Calculated properties

Within LAK on r²SCAN geometries, a Ga atom (bonded to 5 O at 1.84 to 2.18 Å) in amorphous multicomponent oxide with In, Ga and Zn cations in a mole ratio of 1:4:1 (quenched, defect-free, sample ID 3) (remark: such values missed their lab check; a learned potential made the glass) is found to have a quadrupole coupling C_Q of ⁷¹Ga of 16.9 MHz. Within LAK on r²SCAN geometries, an In atom (bonded to 6 O at 2.13 to 2.38 Å) in amorphous InGaO_x (In/Ga = 2/1) (quenched, defect-free, sample ID 3) (remark: such values missed their lab check, which had only other elements; a learned potential made the glass) is found to have a quadrupole coupling C_Q of ¹¹⁵In of -93 MHz. Within LAK on r²SCAN geometries, an O atom (bonded to 3 In and 1 Ga at 1.85 to 2.26 Å) in amorphous InGaO_x (In/Ga = 3/1) (quenched, defect-free, sample ID 8) (remark: such values missed their lab check; a learned potential made the glass) is found to have a quadrupole coupling C_Q of ¹⁷O of -2.87 MHz. Within r²SCAN, niobium trialuminide (space group I4/mmm, tetragonal) (D0₂₂-type, [1-11] shear on (110), only the resolved shear stress nonzero) is found to have a shear modulus (at small strain) of 104 GPa.